Computed values

When a Pca2_1 ZrO$_2$ (101) slab in vacuum (8 cation layers) (polar axis c, with 3 NH3 taken up on each face per 37 Å² cell) is calculated with LDA on r²SCAN+rVV10 geometries (remark: not checked against measurements), the ΔE$_{bulk}$ of the parent phase relative to the m-phase (P21/c) is 40.1 meV per cation.
We ran r²SCAN+rVV10 on a free-standing (111) film of 5 cation layers cut from polar orthorhombic (Pca21) HfO2 (polar axis c, with 2 H2O taken up on each face per 45 Å² cell) (remark: not checked against measurements) and found that its ΔE$_{bulk}$ of the parent phase relative to the m-phase (P21/c) is 44.8 meV per cation.
We ran LDA on r²SCAN+rVV10 geometries on a free-standing (111) film of 5 cation layers cut from polar orthorhombic (Pca21) Hf0.5Zr0.5O2 (polar axis c, Hf and Zr in alternate planes, with 4 × (O replaced by NH) on each face per 45 Å² cell) (remark: not checked against measurements) and found that its ΔE$_{bulk}$ of the parent phase relative to the m-phase (P21/c) is 43.3 meV per cation.